Within LDA, Ruddlesden-Popper-type Sr₅Ti₄O₁₃ ((001) film at -3% biaxial strain, space group Ccce, the ideal Ruddlesden-Popper cell's axes a ≤ b) (remark: not checked against measurements) is found to have a unit-cell edge length a of 3.732 angstrom, a b lattice parameter of 3.732 angstrom, a lattice constant c of 36.473 angstrom, a formula-unit volume of 254.05 Å³ and a mean interoctahedral B–X–B bond angle of 166.8 deg.